An N atom (bonded to 2 C and Ti; one of 2 alike) of intact adsorbed Ti(NMe2)4 on bare Si(100), with buckled dimers (p(2×2)) (coverage 0.85 per nm²) was studied in HSE06 ΔSCF on r²SCAN+rVV10 geometries (remark: not checked against measurements; partly dissociated, with a bond stretched by over 18%), where its ΔE_B(N 1s) relative to N bound to 2 C and Ti in TDMAT vapor equals 0.26 eV. Within PBEsol ΔSCF on r²SCAN+rVV10 geometries, an N atom (bonded to 2 C, and to 2 Mo of the surface) of intact adsorbed imidazole on adsorbate-free Mo (110) facet (adsorption density 0.89 nm⁻²) (remark: not checked against measurements) is found to have a core-level N 1s binding-energy shift (relative to N bonded to 2 C in gaseous imidazole, after adding the adsorbate-free surface's work function) of -1.03 eV. An N atom (in C7H19HfN2O; bonded to 2 C and Hf; one of 2 alike) of the adsorbed product of the step O-Hf(NEtMe)3* + MeOH → O-Hf(NEtMe)2(OMe)* + HNEtMe (earlier: Hf(NEtMe)4 binds at O-H and loses NEtMe as HNEtMe) on α-cristobalite SiO2(101) with 4.9 single silanols per nm² (coverage 0.61 per nm²) was studied in HSE06 ΔSCF on r²SCAN+rVV10 geometries (remark: not checked against measurements; the product may have lower forms), where its N 1s CLS (reference: N bound to 2 C and 1 Hf in gas-phase TEMAHf) equals -0.15 eV. An N atom (in F4H2NW; bonded to 2 H and W) of the adsorbed product of the step N-WF5* + NH3 → N-WF4(NH2)* + HF (earlier: WF6 binds at N-H and loses F as HF) on β-Si₃N₄ (0001) facet functionalized with NH₂ at 6.0/nm² and NH at 6.0/nm² (adsorption density 0.67 nm⁻²) was studied in PBEsol ΔSCF on r²SCAN+rVV10 geometries (remark: not checked against measurements; the product may have lower forms), where its XPS chemical shift of N 1s vs. N bonded to 3 H in NH₃(g) equals -3.41 eV.